{"formula": "Al10NbW", "sg": "No. 149", "case": "biaxially strained by -1.5% in the (0001) plane", "xc": "PBEsol", "average volume per atom [A^3/atom]": 15.2}
{"formula": "rock salt FLi", "xc": "SCAN", "computed E_g^dir [eV]": 10.07, "measured": "band gap = 14.2 eV"}